[RPBE//r2SCAN+rVV10] initially bare CoSi2(111), ending in a Si-Co-Si trilayer, after adsorbing 12.8 O per nm², reaction H2O(g) → O(surface) + H2(g), 1.10 nm² cell (remark: not checked against measurements; a rebuilt layer, which a real surface needn't reach): mean reaction energy (from zero up to this coverage) = -1.16 eV
[rev-vdW-DF2//r2SCAN+rVV10] HBr-treated amorphous Al2O3 (bare before treatment, 9.9 HBr/nm² adsorbed), reaction HBr(g) → HBr(surface, split or whole), 1.11 nm² cell (remark: not checked against measurements; a rebuilt layer, which a real surface needn't reach; one patch of a glass that a learned potential made): mean reaction energy (from zero up to this coverage) = -1.02 eV, mean reaction energy (from 7.2 per nm² up to this coverage) = -0.52 eV
[RPBE//r2SCAN+rVV10] β-Si3N4(10-10) with 4.5 NH2 and 4.5 NH per nm², in which Cl has replaced 0.8 NH2 per nm², reaction NH2(surface) + HCl(g) → Cl(surface) + NH3(g), 1.32 nm² cell (remark: not checked against measurements): mean reaction energy (from zero up to this coverage) = -0.36 eV
[rev-vdW-DF2//r2SCAN+rVV10] rearranged form of bare C54-TiSi2(001), after adsorbing 15.3 O per nm², reaction O(g) → O(surface), 1.57 nm² cell (remark: not checked against measurements; a rebuilt layer, which a real surface needn't reach): mean reaction energy (from zero up to this coverage) = -7.20 eV
[(RPA+rSE)@PBEsol//r2SCAN+rVV10] HF/GeO2(110) (rutile, 0.9 molecules nm⁻² adsorbed on the clean surface), reaction HF(g) → HF(surface, split or whole), 1.07 nm² cell (remark: not checked against measurements; sensitive to the slab's thickness): mean reaction energy (from zero up to this coverage) = -1.75 eV
[r2SCAN+rVV10] H-covered 4H-SiC(0001) face (H:Si = 1:1 in the top layer) after 12.2 H per nm² are replaced by I, reaction H(surface) + HI(g) → I(surface) + H2(g), 0.98 nm² cell (remark: this method missed its lab check on metals; a rebuilt layer, which a real surface needn't reach; on the hexagonally stacked one of this polytype's two terraces): mean reaction energy (from zero up to this coverage) = 0.73 eV, mean reaction energy (from 9.2 per nm² up to this coverage) = 2.31 eV
[HSE06//r2SCAN+rVV10] Ge(110) with one H on every top Ge atom after H→Cl exchange of 6.6 per nm², reaction H(surface) + HCl(g) → Cl(surface) + H2(g), 1.36 nm² cell (remark: r2SCAN+rVV10 missed its lab check on metals): mean reaction energy (from zero up to this coverage) = -0.34 eV, mean reaction energy (from 4.4 per nm² up to this coverage) = -0.10 eV
[rev-vdW-DF2//r2SCAN+rVV10] Br-capped Si(100)-(2×1) dimer surface, one Br per dimer atom, after F substitution of 0.8 Br per square nanometre, reaction Br(surface) + 1/2 F2(g) → F(surface) + 1/2 Br2(g), 1.18 nm² cell (remark: r2SCAN+rVV10 missed its lab check on metals): mean reaction energy (from zero up to this coverage) = -2.41 eV